Calculated properties

Ni7PtGe5Si3 in Pm, No. 6 / DFT-r2SCAN / density of states within about 0.4 eV of the Fermi level: 0.289 states/eV per atom
Sr2Pt3NiAl4 in C222, K substituting for Sr, 1 in 6 / DFT-PBEsol / density of states within about 0.4 eV of the Fermi level: 0.505 states/eV per atom
Pd2CaGeSi in P4/nmm, No. 129 / r²SCAN+SOC / density of states within about 0.4 eV of the Fermi level: 0.446 states/eV per atom
PdFe4Nb in F-43m, No. 216, neutral point defect Fe(Pd), supercell size: 24 atoms / DFT-PBEsol / density of states within about 0.4 eV of the Fermi level: 0.987 states/eV per atom / spin polarisation near the Fermi level: -16.65 % / net spin moment of the cell: 28.05 μB / largest spin moment on one atom: 2.827 μB